formula	space group	method	DFT-PBE0 energy gap Eg [eV]
ZnMg3S4	P-43m	PBE0	4.78